Simulation summary

- O_i near the a-HfO2/a-SiO2 interface, 3.4 Å into the amorphous HfO2 from interface 2, bonded to 2 O at charge +2, bonded to 4 Hf at charge -2: TASK (remark: one site in one model; a metastable level in HSE06; the glass itself may hold the carrier; includes a wider rearrangement of the stack; the defect moves or rebonds away from this site; the same calculation in HSE06 missed its lab check) thermodynamic transition level ε(-1/-2) relative to the valence band maximum of amorphous HfO2 0.75 eV
- V_O near the a-HfO2/a-Al2O3 interface, 0.1 Å into the amorphous Al2O3 from interface 1, at a site bonded to 1 Al + 2 Hf: TASK (remark: one site in one model; the glass itself may hold the carrier; the same calculation in HSE06 missed its lab check) thermodynamic transition level ε(-1/-2) relative to the valence band maximum of amorphous HfO2 5.17 eV
- S_O near the amorphous HfO2/MoS2 monolayer heterointerface, 5.5 Å into the amorphous HfO2 from interface 2, at a site bonded to 3 Hf: HSE06+D3(BJ) (remark: one site in one model; not converged with the cell's size; its depth differs with its charge; this method missed its lab check) thermodynamic transition level ε(+2/0) relative to the valence band maximum of amorphous HfO2 2.65 eV, E_CBM(a-HfO2) − ε(+2/0) 2.90 eV
- Zn-on-Hf substitutional defect near the amorphous HfO2/amorphous InGaZnO4 heterointerface, 0.5 Å into the amorphous HfO2 from interface 2, at a site bonded to 8 O: HSE06 (remark: one site in one model; a metastable level; includes a wider rearrangement of the stack; involves a charge at which the stack's own anions bond to each other; not converged with the cell's size; this method missed its lab check) thermodynamic transition level ε(+1/0) relative to the valence band maximum of amorphous HfO2 0.77 eV, E_CBM(a-HfO2) − ε(+1/0) 4.78 eV